DFT results

[PBE+D3(BJ)] WMo₃S₄Se₄ (space group P3m1), uniaxially strained by +3% along [112̄0]: energy relative to the unstrained structure = 9.457 meV/atom, tension-positive uniaxial stress = 5.343 GPa
[PBE+U] Sr₄MoVO₈ (space group Cmmm): V/N = 14.3 Å^3/atom
[GGA-PBEsol] Co₂Ni₂GeSi₃ (space group Pm), under uniaxial strain of +2% in the [001] direction, other dimensions fixed: density of states within about 0.2 eV of the Fermi energy = 0.351 states/eV per atom, energy relative to the unstrained structure = 4.073 meV/atom, tension-positive uniaxial stress = 5.391 GPa
[r2SCAN+D3(BJ)] cubic BaCl2 (space group Fm-3m): energy per atom referenced to the P6̄2m structure = 6.11 meV/atom
[MEAM (force field)] MnCo4Ni3 (space group P-4m2), -1% uniaxial strain along [001]: V/N = 11.1 Å^3/atom
[PBE0] InGa₂As₃ (space group P3m1): computed direct gap E_g,dir = 1.324 eV
[optB88-vdW] NbWSe₄ (space group P6̄m2): V/N = 22.2 Å^3/atom
[PBEsol+D3] K₂SrH₂Br₂ (space group P4/mmm), 8 GPa: V/N = 22.7 Å^3/atom